Calculated properties

amorphous SiO2 with 4.1 OH per nm², reaction O-H* + Mo(NtBu)2(NMe2)2 → O-Mo(NtBu)2(NMe2)* + HNMe2 (Mo(NtBu)2(NMe2)2 = bis(tert-butylimido)bis(dimethylamido)molybdenum) at a full inhibitor layer of butylphosphonic acid (bound by BuPO3H2 + OH* → PC4H10O3* + H2O; 3.4 per nm²), less one molecule per cell,, 1.45 nm² cell by r2SCAN+rVV10 (remark: not checked against measurements; a lower path may exist; one patch of a glass that a learned potential made; the slab has a lower form) -> transition-state energy referenced to the reactants at infinite separation -0.17 eV, activation energy E$_a$ referenced to the adsorbed state 0.83 eV
amorphous HfO2 with 6.7 OH per nm², reaction [C2H5O]* + Ru(EtCp)2 → EtCp* + [C2H5O]Ru(EtCp) (Ru(EtCp)2 = bis(ethylcyclopentadienyl)ruthenium) at a full inhibitor layer of ethanol (bound by EtOH + OH* → C2H5O* + H2O; 5.9 per nm²), less one molecule per cell,, 1.19 nm² cell by ωB97M-V//r2SCAN+rVV10 (remark: not checked against measurements; from a constrained structure, not a true saddle; one patch of a glass that a learned potential made) -> transition-state energy referenced to the reactants at infinite separation 4.80 eV, activation energy E$_a$ referenced to the adsorbed state 5.84 eV
clean (0001) surface of ruthenium, reaction Ru(EtCp)2 → C14H17Ru* + H* (by C-H scission; Ru(EtCp)2 = bis(ethylcyclopentadienyl)ruthenium) at a full inhibitor layer of chlorotrimethylsilane (bound by SiMe3Cl → SiC3H8Cl* + ½ H2; 1.9 per nm²), lateral cell area: 1.57 nm² by optB88-vdW//r2SCAN+rVV10 (remark: not checked against measurements; an unconfirmed saddle; other bonds change too; the inhibitors move aside, over an unknown barrier) -> transition-state energy referenced to the reactants at infinite separation -1.44 eV, shift of the transition-state energy by the inhibitor, inhibited less uninhibited surface, each at its best site 0.23 eV
amorphous Al$_2$O$_3$ surface bearing 7.2 OH groups per nm², reaction O-H* + Si3H8 → O-SiH(SiH3)2* + H2, lateral cell area: 1.11 nm² by r2SCAN+rVV10 (remark: this method missed its lab check on barriers; a higher saddle may lie on the way; one patch of a glass that a learned potential made; other bonds change too; the slab has a lower form) -> transition-state energy referenced to the reactants at infinite separation 0.11 eV
clean TiN(100), reaction [C6H4N3]* + MoCl5 → Cl* + [C6H4N3]MoCl4* at a full inhibitor layer of benzotriazole (bound by benzotriazole → C6H4N3* + ½ H2; 5.0 per nm²), lateral cell area: 1.78 nm² by rev-vdW-DF2//r2SCAN+rVV10 (remark: not checked against measurements; a structure isn't fully relaxed; from a constrained structure, not a true saddle) -> transition-state energy referenced to the reactants at infinite separation 5.62 eV
bare Cu(111), reaction [C4H8S]H* + RuO4 → [C4H8S]ORuO2(OH)* at a full inhibitor layer of butanethiol (bound by BuSH → C4H9S* + ½ H2; 6.1 per nm²), 1.48 nm² cell by rev-vdW-DF2//r2SCAN+rVV10 (remark: not checked against measurements; an unconfirmed saddle) -> transition-state energy referenced to the reactants at infinite separation 0.48 eV
bare Mo(110), reaction HfCp2Cl2 → C10H9Cl2Hf* + H* (by C-H scission; HfCp2Cl2 = dichlorobis(cyclopentadienyl)hafnium), 1.12 nm² cell by r2SCAN+rVV10 (remark: this method missed its lab check on barriers; from a constrained structure, not a true saddle) -> transition-state energy referenced to the reactants at infinite separation -2.63 eV
clean (110) surface of tungsten, reaction MoCl5 → MoCl4* + Cl* at a full inhibitor layer of 1,2-ethanedithiol (bound by ethanedithiol → C2H4* + 2 S* + H2; 2.0 per nm²), lateral cell area: 1.48 nm² by optB88-vdW//r2SCAN+rVV10 (remark: not checked against measurements; from a constrained structure, not a true saddle; the inhibitors move aside, over an unknown barrier) -> transition-state energy referenced to the reactants at infinite separation -1.70 eV, shift of the transition-state energy by the inhibitor, inhibited less uninhibited surface, each at its best site 4.29 eV
amorphous Si3N4 with 4.3 NH2 and 4.3 NH per nm², reaction Ru(tmm)(CO)3 → Ru(tmm)(CO)2* + CO (Ru(tmm)(CO)3 = tricarbonyl(trimethylenemethane)ruthenium) at a full inhibitor layer of butanal (bound by butanal → C4H8O*; 0.9 per nm²), 1.16 nm² cell by optB88-vdW//r2SCAN+rVV10 (remark: not checked against measurements; an unconfirmed saddle; its edge-sharing tetrahedra may be unusually reactive; one patch of a glass that a learned potential made; the slab has a lower form) -> transition-state energy referenced to the reactants at infinite separation 0.69 eV, activation energy E$_a$ referenced to the adsorbed state 1.60 eV, shift of the transition-state energy by the inhibitor, inhibited less uninhibited surface, each at its best site -0.01 eV
amorphous TiO$_2$ surface bearing 4.1 OH groups per nm², reaction Ru(tmm)(CO)3 → Ru(tmm)(CO)2* + CO (Ru(tmm)(CO)3 = tricarbonyl(trimethylenemethane)ruthenium) at a full inhibitor layer of trimethoxy(propyl)silane (bound by Si(nPr)(OMe)3 + H* → SiC5H13O2* + CH4O; 2.0 per nm²), lateral cell area: 1.46 nm² by rev-vdW-DF2//r2SCAN+rVV10 (remark: not checked against measurements; one patch of a glass that a learned potential made) -> transition-state energy referenced to the reactants at infinite separation 1.35 eV, activation energy E$_a$ referenced to the adsorbed state 1.94 eV, shift of the transition-state energy by the inhibitor, inhibited less uninhibited surface, each at its best site 0.30 eV, reaction energy to the adsorbed products, relative to the separated reactants 0.93 eV, reaction energy from the separated reactants to the separated products 1.12 eV
amorphous SiBCN with 8% H (modelled as Si28B24N54C8H10), reaction Si-N + H2O → Si-OH + H-N of one molecule with one Si-N bond, at one 1.86 Å bond picked for a low transition state, with the attacked Si bonded to 3 N and 1 C, and the leaving N to 3 Si at angles of 107° and 119° to the bond by r2SCAN on r2SCAN+rVV10 geometries (remark: barely checked against measurements; the glass is a bond-switching model; this glass's gap and easiest reactions may be those of defects; probably about 0.2 eV too low, to judge by coupled cluster on molecules) -> energy of the activated complex relative to the free gas and the bare glass -0.44 eV, transition-state energy above the molecule's lowest state beside the bond 0.22 eV